Simulation summary

When triclinic MnCl₃ (P-1) is calculated with HSE06, the calculated smallest direct band-gap energy Eg,dir is 2.20 eV.

We ran r²SCAN+rVV10 on Os-189 Mossbauer data on monoclinic K₂La₆OsI₁₂ (P2₁/c) and found that its δ(Os) relative to the ¹⁸⁹Ir source is -3.08 mm/s.